First-principles data

compound, space group, functional, result
orthorhombic VPdTe5, "Cmcm, No. 63", r2SCAN+rVV10, calculated E_g^SOC 0.00 eV
monoclinic W2As3, "P21/m, No. 11", r²SCAN, unscreened free-carrier plasma energy ħω_p 2.33 eV; minimum unscreened plasma energy over polarizations 1.66 eV; lowest plasmon excitation energy 21.67 eV; solar absorptivity of the opaque material 51 %; daylight transmittance of a 10 nm film 26 %; spectral width of the indefinite-permittivity range 0.00 eV
monoclinic BiN3O9, "P21/c, No. 14", r2SCAN+rVV10, elastic modulus c11 38.9 GPa; elastic modulus c12 19.2 GPa; elastic modulus c13 11.6 GPa; elastic modulus c22 53.0 GPa; elastic modulus c23 11.7 GPa; elastic modulus c33 31.6 GPa
monoclinic SnN2H4F2, "C2/m, No. 12", HSE, "calculated smallest direct band-gap energy E_g,dir 4.81 eV; calculated E_g^SOC 4.73 eV; calculated lowest direct energy gap with spin–orbit effects 4.81 eV"